crystal & case & theory & remark & result \\
\hline
grain-boundary C in bcc Mo (Σ5 (001) twist) & with 1.01 solute atoms per square nanometre & r2SCAN meta-GGA & this method missed its lab check & segregation energy at the most stable site, relative to the most stable site in bulk Mo (negative = bound) -2.97 eV \\
O diffusion along the coincidence interface of Mo(110) with Ta-terminated WC-type TaN(0001) & 15:14 supercell match, relative rotation 0.4°, with the strain (1.4% and -0.7%) applied to TaN & r2SCAN meta-GGA & this method missed its lab check; an idealized interface & segregation energy from the Mo lattice interior, most stable bulk site as reference (negative = stable segregation) -2.62 eV \\